Simulation summary

BLYP+D3 gives the Cd_In defect (next to 1 In and 3 Se) in ordered InSe0.5S0.5 (P63mc, #186) (site fraction 1/16) a computed widest band gap in the vicinity of the Fermi level of 0.386 eV and a computed HOMO-LUMO gap of 0.000 eV.

LAK gives the V_Bi^{×} defect (site 1 of 3) in Bi3SbTe6 (Cm, #8) (calculated in a cell of 30 atoms) a computed widest band gap in the vicinity of the Fermi level of 0.415 eV and a computed HOMO-LUMO gap of 0.000 eV.